Simulation summary

1. CoCu (space group P4/nmm): MEAM (force field) (remark: without LO-TO splitting) top zone-centre optical mode 250 cm^-1